Calculated properties

| Compound | Space group | Case | Theory | Remark | Result |
|---|---|---|---|---|---|
| reaction Al(CH3)2(Cp)* → Al(CH3)(Cp)* + CH3* on Al-terminated RuAl(100) | - | - | harmonic transition-state theory on RPBE//rev-vdW-DF2 | - | log10 of the forward rate constant in s⁻¹ (200 °C) 4.9; log10 of the forward rate constant in s⁻¹ (300 °C) 6.4; log10 of the forward rate constant in s⁻¹ (400 °C) 7.4; log10 of the backward rate constant in s⁻¹ (300 °C, per site at unit coverages) 5.5; log10 of the reaction probability per collision from the gas (300 °C) -11.4 |
| gas-phase dissociation TaCl2(OEt) → TaCl2 + OEt | - | - | B2GP-PLYP-D3(BJ)//ωB97X-D3(BJ) | not checked against measurements; a ground state's spin is unsure; a structure keeps a stray imaginary mode | bond dissociation energy at 0 K 5.21 eV |
| two-atom system of uncharged Rb and Re in free space | - | positive sign corresponds to δ+ on Re, lowest electronic state obtained | scalar-relativistic r2SCAN | - | dipole moment (0.8 Å apart) -1.24 D; dipole moment (0.9 Å apart) -0.49 D; dipole moment (1 Å apart) -0.86 D; dipole moment (1.1 Å apart) -0.51 D; dipole moment (1.2 Å apart) -0.29 D; dipole moment (1.3 Å apart) -0.34 D |
| Pca2₁ ZrO<sub>2</sub> with 6.25% Ce on the cation sites | - | (111) thin film, in-plane biaxial strain +2%, one Zr<sub>30</sub>Ce<sub>2</sub>O<sub>64</sub> quasirandom supercell, homogeneous ferroelectric switching along the polar/spacer layer-exchange path | r2SCAN+rVV10 | not checked against measurements | switching barrier 20.5 meV per formula unit; energy of the reversed state relative to the start, with the dopants left in place 0.0 meV per formula unit; spontaneous polarization (half the charge switched along c) 45.2 μC/cm²; spontaneous polarization (normal to the film) 25.8 μC/cm² |
| Hf<sub>0.5</sub>Zr<sub>0.5</sub>O<sub>2</sub> (polar orthorhombic Pca2₁) doped with Ca on 3.12% of the cation sublattice and charge-balanced by vacancies on 1.56% of O sites | - | (111) growth plane, -1% biaxial strain, disorder represented by a single quasi-random Zr<sub>16</sub>Hf<sub>15</sub>CaO<sub>63</sub> supercell | r2SCAN+rVV10 | not checked against measurements | lattice constant a 5.229 Å; lattice constant b 5.031 Å; lattice constant c 5.068 Å |
| MgAl<sub>2</sub>O<sub>4</sub> spinel | Fd-3m, #227 | Na<sub>i</sub>, Δμ<sub>i</sub> = 0 for all elements, relative to the elemental phases | r2SCAN with HSE06 band edges | a lower state may be missing; not checked against measurements | formation energy with Fermi level in mid gap 2.20 eV; most stable charge with Fermi level in mid gap 1 e |
| two-atom system of uncharged Mn and Ge in free space | - | lowest potential curve found, separated-atom asymptote set to zero | scalar-relativistic r2SCAN | not checked against measurements | interaction energy (0.25 Å apart) 8478.8 eV; interaction energy (0.3 Å apart) 5509.7 eV; interaction energy (0.35 Å apart) 3792.5 eV; interaction energy (0.4 Å apart) 2600.4 eV; interaction energy (0.45 Å apart) 1792.9 eV; interaction energy (0.5 Å apart) 1270.9 eV |
| 2H-MoS<sub>2</sub> | - | N<sub>S</sub>-P<sub>S</sub> complex, 2H polytype, at the measured lattice, charge 0, atom: Mo with 1 N at 2.00 Å, 4 S at 2.37 to 2.39 Å and 1 P at 2.42 Å, 2.0 Å from the defect | PBEsol ΔSCF on r2SCAN geometries | such values missed their lab check, which had only other elements | core-level Mo 3d binding-energy shift (relative to the perfect crystal) -0.14 eV |